Simulation summary

We ran r2SCAN on the Sb<sub>Al</sub> defect in magnesium aluminium oxide spinel in Fd-3m and found that its Sb–O nearest-neighbour bond length for charge +2 is 1.96 Å, its distance of the Sb atom from the lattice site, charge +2 is 0.00 Å, its Sb–O nearest-neighbour bond length for charge -2 is 2.24 Å, its distance of the Sb atom from the lattice site, charge -2 is 0.01 Å, its Sb–O nearest-neighbour bond length for charge -3 is 2.35 Å and its distance of the Sb atom from the lattice site, charge -3 is 0.06 Å.